DFT results

At the rev-vdW-DF2 level, the band of the Ge-Cl stretch of Cl bonded to Ge (one mode per cell) at the reacting site before the step H* + Cl* → HCl(g) (at neighbouring atoms of two dimers in one row (Si-H and Ge-Cl)) on (2×1)-reconstructed Si(001) with all other surface sites left bare (computational cell 2.4 nm² in area) (remark: not checked against measurements) shows a surface-normal component of the infrared intensity per cell of 16 km/mol.
At the DFT (PBEsol) level, the band of the bend of OH bonded to Si (mixed with the motion of the slab's own bonds; Si-O stretch of OH bonded to Si; one mode per cell) on amorphous SiO2 with 2.1 OSiMe3 and 2.1 OH per nm² (1.5 nm² cell) (remark: not checked against measurements; one small patch, and a learned potential made the glass) shows a surface-normal component of the infrared intensity per cell of 0.3 km/mol.